AgNd₂Pd₂ [P4/mbm, tetragonal] / DFT-r2SCAN / width of the hyperbolic energy window: 0.00 eV / chroma C*: 7.1 / lightness in CIE L*a*b* colour space: 76 / CIELAB red–green component: -2 / colour coordinate b*: 7 / lowest plasma energy E_p over electric-field directions: 3.41 eV
CaIn₂Ni [Cmcm, orthorhombic] / DFT-r2SCAN / formation energy: -0.44 eV per atom
S₂Sc₂Se [Immm, orthorhombic] / AMSET without the carriers' screening of phonons (r²SCAN's bands fitted to HSE06's, with spin-orbit coupling) / relative contribution of polar optical phonons to electron scattering in the pure crystal at 600 K: 98 % / ratio of the maximum n-type power factor along the best axis to the worst-axis power factor at the same carrier concentration (AMSET, 600 K): 1.7 / n-type PF_max at 600 K (AMSET, best axis): 19.8 μW/(cm K²) / n-type electrical conductivity from AMSET at a carrier density of 10¹⁹ cm⁻³ and T = 600 K: 26 S/cm / μ_n from AMSET at 600 K and 10¹⁹ electrons/cm³: 16 cm²/(V s)
AlGa₃O₆ [P-1, triclinic], temperature: 300, grain: 3 / DFT-r2SCAN / κ_L along the highest-κ direction at 300 K (r2SCAN, BTE): 17.46 W/m·K / isotopically pure average lattice thermal conductivity at 300 K (r2SCAN, BTE): 15.87 W/m·K / r2SCAN BTE 4ph share of heat-carrying phonon scattering at T = 300 K: 3.0 % / phonon MFP at 50% of cumulative κ_L at 300 K from the Boltzmann transport equation with r2SCAN: 101.3 nm / κ_ph,a (300 K, r2SCAN BTE): 17.33 W/m·K / b-axis lattice thermal conductivity at 300 K from the Boltzmann transport equation with r2SCAN: 13.85 W/m·K
CoFeO(PO4) [Pnma] / Boltzmann equation in r²SCAN+U (remark: without scattering by spins) / lattice thermal conductivity anisotropy κ_max/κ_min at 300 K (r2SCAN+U, BTE): 1.80 / lowest directional κ_L at 300 K (r2SCAN+U, phonon BTE): 2.80 W/m·K / isotropically averaged lattice contribution to the thermal conductivity at 300 K (DFT+U, r2SCAN functional): 3.60 W/m·K
As₂Ni₂O₈Sr [R-3, rhombohedral] / harmonic phonons (r²SCAN+U, with PBEsol+U's Born charges) / r2SCAN+U frequency of the lowest zone-center optical mode (imaginary reported as negative): 66 cm-1 / highest Γ-point phonon frequency without LO-TO splitting (r2SCAN+U): 911 cm-1 / r2SCAN+U frequency of the lowest cell-doubling zone-boundary phonon (imaginary modes listed as negative): 54 cm-1 / largest imaginary phonon frequency (r2SCAN+U, reported as negative, 0 if none): 0 cm-1 / highest lattice vibrational frequency from r2SCAN with a Hubbard U correction: 924 cm-1 / average vibrational frequency from r2SCAN with a Hubbard U correction: 378 cm-1
Sc2TiO5 [Cmcm] / G0W0@r²SCAN / computed E_g,dir − E_g (G0W0, no excitonic effects): 0.08 eV
Ca₂Co₁₂P₇(20-21) surface [P-6, hexagonal] / DFT-r2SCAN / surface energy: 1.85 J/m^2
petedunnite (CaZnSi2O6) [C2/c] / DFT-r2SCAN / κ_ph,a (300 K, r2SCAN BTE): 4.20 W/m·K / b-axis lattice thermal conductivity at 300 K from the Boltzmann transport equation with r2SCAN: 3.79 W/m·K / lattice thermal conductivity along the c axis at 300 K (BTE, r2SCAN): 7.52 W/m·K / phonon MFP at 50% of cumulative κ_L at 300 K from the Boltzmann transport equation with r2SCAN: 17.1 nm / isotopically pure average lattice thermal conductivity at 300 K (r2SCAN, BTE): 5.30 W/m·K / r2SCAN BTE 4ph share of heat-carrying phonon scattering at T = 300 K: 9.0 %
Bi₂FeS₄ [Pnma, orthorhombic] / DFT-HSE06 / computed minimum direct energy gap: 2.00 eV / computed band-gap energy (incl. SOC): 1.70 eV
Cd₃HgTe₄ [I-42m, tetragonal] / r²SCAN+rVV10 / bulk modulus K: 43 GPa
Dy2MgTiO6 [P21/c] / PBE0 (remark: without LO-TO splitting) / highest-frequency Γ mode without LO–TO splitting: 716 cm-1
matlockite (lead fluorochloride) [P4/nmm, tetragonal] / r²SCAN+rVV10 / bulk modulus K: 60 GPa
Bi₅La₄Th [I4/m, tetragonal] / Eliashberg theory (on r²SCAN's linear response, with PBEsol's spin-orbit correction) / r2SCAN electronic specific heat coefficient γ, including any spin-orbit correction: 9.35 mJ/(mol K²) / anisotropic Eliashberg T_c (r2SCAN, with any spin-orbit correction): 0.0 K / electron-phonon coupling parameter λ_el-ph: 0.17 / T_c (isotropic Migdal–Eliashberg): 0.0 K / λ⟨ω²⟩ (r2SCAN, with any SOC correction): 24 meV² / Allen-Dynes logarithmic average frequency ω_ln (r2SCAN, any SOC correction included): 10.9 meV
AlGa₄Ir(112) surface [I4/mcm, tetragonal] / DFT-r2SCAN / surface energy: 1.08 J/m^2
aluminium tantalate [C2/m, monoclinic] / DFT-r2SCAN / mass density: 6.41 g/cm³ / E_hull (compound itself excluded from the hull): 10 meV/atom / cohesive energy: 7.00 eV per atom [experimental value: AlTaO4 (alumotantite, Pbcn): density 7.47 g/cm³]
CoNi₄O₈ [C2/m, monoclinic] / DFT-HSE06 / computed band gap: 1.68 eV
Sr2VCl6 [P21/c], (10-2) surface / DFT-r2SCAN / ionisation energy: 4.94 eV
Ba₄CCaCu₂O₉ [Pmm2, orthorhombic] / r²SCAN+U+rVV10 / formation energy: -2.36 eV per atom
S₃SbSc(001) surface [P2₁/m, monoclinic] / DFT-r2SCAN / surface energy: 0.03 J/m^2
Lu(SeO3)Cl [Pnma] / DFT-r2SCAN / mass density: 5.26 g/cm³ / E_hull (compound itself excluded from the hull): -60 meV/atom / cohesive energy: 4.97 eV per atom
Ge₃Si₃V₁₀ [Fmm2, orthorhombic] / DFT-PBEsol / bulk modulus K: 199 GPa
CuScSrTe₃ [Cmcm, orthorhombic] / DFT-r2SCAN / total magnetic moment per atom: 0.00 μB/atom
HoRh2Ge2 [I4/mmm] / DFT-r2SCAN / coherence length ξ of the defect-free superconductor calculated with the r2SCAN functional: 1035 nm / defect-free London length λ_L with the r2SCAN functional: 56 nm / λ_ep⟨(ħω)²⟩: 164 meV² / ω_log (r2SCAN): 15.6 meV
indium(III) tungstate [Pbcn, orthorhombic] / DFT-HSE06 / computed minimum direct energy gap: 6.25 eV / computed band-gap energy (incl. SOC): 6.17 eV / mass density: 4.98 g/cm³ / E_hull (compound itself excluded from the hull): -36 meV/atom
AsHfSi [P4/nmm, tetragonal] / DFT-r2SCAN / shear modulus G: 85 GPa / E-modulus: 210 GPa
SrMgF4 [Cmc21] / DFT-r2SCAN / mass density: 3.92 g/cm³ / E_hull (compound itself excluded from the hull): 18 meV/atom / cohesive energy: 5.19 eV per atom [experimental value: SrMgF4 (Cmcm): density 3.9 g/cm³ (X-ray density, X-ray powder diffraction)]
Co₂NZr₄ [Fd-3m, cubic] / DFT-PBEsol / formation energy: -0.79 eV per atom
AlCTa₃ [Cmcm, orthorhombic] / Eliashberg theory (on r²SCAN's linear response, with PBEsol's spin-orbit correction) / r2SCAN electronic specific heat coefficient γ, including any spin-orbit correction: 4.37 mJ/(mol K²) / anisotropic Eliashberg T_c (r2SCAN, with any spin-orbit correction): 0.0 K / electron-phonon coupling parameter λ_el-ph: 0.34 / T_c (isotropic Migdal–Eliashberg): 0.0 K / λ⟨ω²⟩ (r2SCAN, with any SOC correction): 240 meV² / Allen-Dynes logarithmic average frequency ω_ln (r2SCAN, any SOC correction included): 16.3 meV
Y3VO6 [R-3], (21-31) surface / DFT-r2SCAN / surface energy: 1.28 J/m^2
HfRe(111) surface [Pm-3m, cubic] / DFT-r2SCAN / WF: 3.99 eV
In₂S₇Sn₃ [P2₁/m, monoclinic] / DFT-r2SCAN / r2SCAN electronic dielectric constant: 10.49